Q: What does r2SCAN meta-GGA give for a Fe atom occupying a Cd lattice site (FeCd) in alpha-CdP2 (with 12.5% iron)?
A: The total magnetization of the cell is 4 μ_B and the largest local magnetic moment (spin contribution) is 3.293 μ_B.

Q: What does r2SCAN+D3(BJ)-ATM give for a La atom occupying a Hf lattice site (LaHf) in rhombohedral Nb3HfO6 in R-3 (1-in-4 replacement)?
A: The total magnetization of the cell is 1 μ_B and the largest local magnetic moment (spin contribution) is 0.120 μ_B.

Task: estimate the WC result for a Mn atom occupying a Zn lattice site (MnZn) (site 3 of 4) in triclinic ZnCdTe2 in P1 (1-in-8 replacement).
Answer: total magnetization of the cell 4.999 μ_B and largest local magnetic moment (spin contribution) 4.170 μ_B

Task: estimate the r2SCAN+D4 result for a Sb atom occupying a Te lattice site (SbTe) (site 2 of 2) in orthorhombic Ba4SeTe3 in Pmmm (1-in-12 replacement).
Answer: total magnetization of the cell 1 μ_B and largest local magnetic moment (spin contribution) 0.586 μ_B

Task: estimate the DFT (PBEsol) result for an Os atom occupying a Fe lattice site (OsFe) in cubic AlFeCrHf in F-43m (1-in-8 replacement).
Answer: total magnetization of the cell 24 μ_B and largest local magnetic moment (spin contribution) 2.586 μ_B

Task: estimate the r2SCAN+D3(BJ) result for a neutral vacancy on the Sb sublattice (VSb) in triclinic HSbS2 in P-1 (supercell of 32 atoms).
Answer: total magnetization of the cell 1 μ_B and largest local magnetic moment (spin contribution) 0.177 μ_B

Q: What does DFT (PBEsol) give for a Ba atom occupying a Cs lattice site (BaCs) (8-fold site) in tetragonal MnCs3H5 in I4/mcm (1-in-12 replacement)?
A: The total magnetization of the cell is 19 μ_B and the largest local magnetic moment (spin contribution) is 3.399 μ_B.

Q: What does N12 give for a Re atom occupying a Ta lattice site (Re_{Ta}) (site 2 of 2) in monoclinic V2Ta2SrO11 in Cm (1-in-4 replacement) (remark: doubtful: the moment doesn't fit the electron count, so bands are partly filled on this k-mesh)?
A: The total magnetization of the cell is 1.5 μ_B and the largest local magnetic moment (spin contribution) is 0.851 μ_B.